First-principles data

Calculations on AgIr₂In₃ in P4/mmm with MS-PBEl yield a density of states within about 0.2 eV of the Fermi energy of 0.343 states/eV per atom.
With OFR2, we obtain for YZr3N4 in Pm-3m a density of states within about 0.2 eV of the Fermi energy of 0.293 states/eV per atom.
With HISS, we obtain for CuNi₂Ru in P-6m2 (-0.75% strain applied along the [1-100] axis) a density of states within about 0.2 eV of the Fermi energy of 0.572 states/eV per atom and a ⟨v_F⟩ of 5.457 10⁵ m/s.
With DFT (r2SCAN), we obtain for Pd₂Ti in I4/mmm (uniaxial ε_[001] = -3%, ε_⊥ = 0) a density of states within about 0.2 eV of the Fermi energy of 0.629 states/eV per atom, a ⟨v_F⟩ of 3.367 10⁵ m/s, a strain energy of 11.16 meV atom⁻¹ and a σ (uniaxial, tension positive) of -8.324 GPa.
With hybrid DFT (HSE06), we obtain for LaRhP in I41md a density of states within about 0.2 eV of the Fermi energy of 0.398 states/eV per atom.
With DFT (r2SCAN), we obtain for NiRhTi₆ in Pm-3 a density of states within about 0.2 eV of the Fermi energy of 1.214 states/eV per atom.
With rVV10, we obtain for ZnLaPt in P4/nmm a density of states within about 0.2 eV of the Fermi energy of 0.649 states/eV per atom.
With DFT-PBEsol, we obtain for HfWTi2C4 in Pmmm a density of states within about 0.2 eV of the Fermi energy of 0.330 states/eV per atom, a polycrystalline shear modulus in the Voigt-Reuss-Hill approximation of 214.6 GPa, a Young's modulus E in the Hill approximation of 517.8 GPa, a Poisson's ratio (Voigt–Reuss–Hill average) of 0.207, a v_L (polycrystal) of 7.624 km s⁻¹ and a shear sound speed (polycrystalline) of 4.636 km s⁻¹.
Calculations on ZrTiBSe in R3m with DFT-PBEsol yield a density of states within about 0.2 eV of the Fermi energy of 0.497 states/eV per atom, a ⟨v_F⟩ of 3.595 10⁵ m/s, a polycrystalline shear modulus in the Voigt-Reuss-Hill approximation of 101.1 GPa, a Young's modulus E in the Hill approximation of 245.7 GPa, a C11 of 251.7 GPa and a C12 of 81.42 GPa.
Calculations on L12 InPt₃ in Pm-3m ((111) biaxial strain, ε = -0.8%) with hybrid DFT (HSE06) yield a density of states within about 0.2 eV of the Fermi energy of 0.564 states/eV per atom, a ⟨v_F⟩ of 5.037 10⁵ m/s, a strain energy of 2.355 meV atom⁻¹ and a mean in-plane stress σ_∥ (positive = tensile) of -2.958 GPa.
With hybrid DFT (HSE06), we obtain for SrPt3In2 in P6/mmm (on the lattice of SrPt3Al2) (remark: doubtful) a density of states within about 0.2 eV of the Fermi energy of 0.266 states/eV per atom.
Calculations on Al₆PdCa in P4/mmm ((001) biaxial strain, ε = -2.4%) with SG4 yield a density of states within about 0.2 eV of the Fermi energy of 0.311 states/eV per atom and a mean in-plane stress σ_∥ (positive = tensile) of -2.464 GPa.
Calculations on ZrSc₄Mg in P4/mmm with hybrid DFT (HSE06) yield a density of states within about 0.2 eV of the Fermi energy of 1.119 states/eV per atom.
Calculations on InScLaMg in F-43m with DFT-PBEsol yield a density of states within about 0.2 eV of the Fermi energy of 0.802 states/eV per atom, a ⟨v_F⟩ of 2.581 10⁵ m/s, a polycrystalline shear modulus in the Voigt-Reuss-Hill approximation of 27.83 GPa, a Young's modulus E in the Hill approximation of 71.29 GPa, a C11 of 67.92 GPa and a C12 of 47.39 GPa.
With DFT (r2SCAN), we obtain for SrMgInZn in R3m a density of states within about 0.2 eV of the Fermi energy of 0.509 states/eV per atom, a ⟨v_F⟩ of 5.428 10⁵ m/s, an orientationally averaged unscreened plasma frequency of 4.233 eV, an intraband plasma energy for polarisation parallel to the basal plane of 4.530 eV, a Drude plasma energy ħω_p along the c axis of 3.565 eV and a direction-averaged ρλ of 18.67 10⁻¹⁶ Ω m².
With DFT (LDA), we obtain for PtTeSe in P3m1 (remark: doubtful: it relaxed to a cell whose proportions differ from the given one's by over 8%) a density of states within about 0.2 eV of the Fermi energy of 0.349 states/eV per atom and a ⟨v_F⟩ of 5.326 10⁵ m/s.
Calculations on NiRh₃Ca₂ in R-3m with DFT-PBEsol yield a density of states within about 0.2 eV of the Fermi energy of 0.900 states/eV per atom.
Calculations on Co₃LuB₂ in P6/mmm with revTPSS yield a density of states within about 0.2 eV of the Fermi energy of 0.544 states/eV per atom.
Calculations on ordered Hf₀.₅Ti₀.₅Ge in R-3m with WC yield a density of states within about 0.2 eV of the Fermi energy of 0.294 states/eV per atom and a ⟨v_F⟩ of 3.905 10⁵ m/s.
Calculations on PtCaP in P6₃/mmc with hybrid DFT (HSE06) yield a density of states within about 0.2 eV of the Fermi energy of 0.420 states/eV per atom, a polycrystalline shear modulus in the Voigt-Reuss-Hill approximation of 34.78 GPa, a Young's modulus E in the Hill approximation of 93.47 GPa, a C11 of 197.4 GPa, a C12 of 144.1 GPa and a C13 of 48.64 GPa.
With PBEsol+SOC, we obtain for ScTi3N4 in Pm-3m a density of states within about 0.2 eV of the Fermi energy of 0.396 states/eV per atom.
With hybrid DFT (HSE06), we obtain for MoTiNb₄ in P-3m1 a density of states within about 0.2 eV of the Fermi energy of 0.994 states/eV per atom, a polycrystalline shear modulus in the Voigt-Reuss-Hill approximation of 31.46 GPa, a Young's modulus E in the Hill approximation of 89.30 GPa, a C11 of 226.1 GPa, a C12 of 151.0 GPa and a C13 of 167.1 GPa.
Calculations on Pt₂ZrSe₆ in P-3m1 with HSE06+D3(BJ) yield a density of states within about 0.2 eV of the Fermi energy of 0.100 states/eV per atom, a polycrystalline shear modulus in the Voigt-Reuss-Hill approximation of 42.21 GPa, a Young's modulus E in the Hill approximation of 102.5 GPa, a C11 of 176.8 GPa, a C12 of 48.31 GPa and a C13 of 28.90 GPa.
Calculations on Zn₂Ga₂YLa in P-3m1 with rev-vdW-DF2 yield a density of states within about 0.2 eV of the Fermi energy of 0.544 states/eV per atom.